Calculated properties

| compound | space group | case | functional | density of states within about 0.2 eV of the Fermi level [states/eV per atom] |
|---|---|---|---|---|
| Ag2CuSn(010) surface | P21/m | 6.8 Å thin film | DFT (LDA) | 0.319 |